Calculated properties

KOCN (space group Ima2); PBE; density 1.96 g/cm³; energy relative to competing phases 4 meV/atom; crystal binding energy relative to isolated atoms 5.27 eV atom⁻¹